Simulation summary

Q: What does r2SCAN give for Li2 Sr2 Te5 Th1 [C2/m]?
A: The Te-site bond distance averaged over the first neighbor shell is 3.225 Å.